DFT results

crystal; system; functional; remark; result
an adlayer of atomic F on Si-terminated TiSi(210) (axes b < c < a); 0.97 nm² cell; RPBE//rev-vdW-DF2; "not checked against measurements; the surface itself rearranges"; mean energy of formation per adsorbate from F2(g) at 16.4 per nm² -3.38 eV
the reaction acac* + O* → CH3C(O)CC(CH3)O* + OH* on Ir(111); acac: acetylacetonate; r²SCAN+rVV10//rev-vdW-DF2; not checked against measurements; Δ_rE for separately adsorbed species -0.19 eV
gaseous Se(NH2)(OiPr); name: amido(isopropoxo)selenium; ωB97M-V//ωB97X-D3(BJ); -; "selenium 4p content of the orbital vacated by vertical electron removal 86 %; oxygen 2p content of the orbital vacated by vertical electron removal 7 %; RMS radius of the orbital vacated by vertical ionization 1.5 Å"
gas-phase dissociative electron attachment e⁻ + IrCp(CO)(N2) → Ir(CO)(N2)⁻ + Cp; -; r²SCAN-D4//ωB97X-D3(BJ); not checked against measurements; reaction threshold energy from thermochemistry at 0 K 1.61 eV